Calculated properties

Task: estimate the PBEsol result for a freestanding NW (wire axis ∥ [2-1-10], D = 0.87 nm) of cobalt in P6₃/mmc, no. 194 (14 atoms/cell).
Answer: maximum magnetic moment per atomic site 1.78 μ_B, minimum atomic magnetic moment m_min (negative when opposite to the largest moment) 1.59 μ_B and net magnetic moment per 14-atom cell (sum of atomic moments) 24.00 μ_B

Task: estimate the rev-vdW-DF2 result for the reaction Ru(C6H6)(chd)(g) + 31 O3(g) → Ru(s) + 12 CO2(g) + 31 O2(g) + 7 H2O(g) (chd: 1,3-cyclohexadiene) (remark: this method missed its lab check, putting depositions too far uphill).
Answer: reaction energy without zero-point or thermal corrections -105.84 eV, ΔG_rxn (200 °C, each gas at 1 bar) -117.83 eV, ΔG_rxn (300 °C, each gas at 1 bar) -120.45 eV and ΔG_rxn (400 °C, each gas at 1 bar) -123.00 eV